r²SCAN predicts that Ta on Si's site in 4H-SiC in P63mc (4H polytype, quasi-cubic (k) Si site, charge +1) has a distance from Ta to C (the 3 nearest C) of 2.02 Å, a stretching force constant between Ta and C (the 3 nearest C) of 17.4 eV/Å², a distance from Ta to C (the 4th nearest C) of 2.03 Å and a stretching force constant between Ta and C (the 4th nearest C) of 16.1 eV/Å².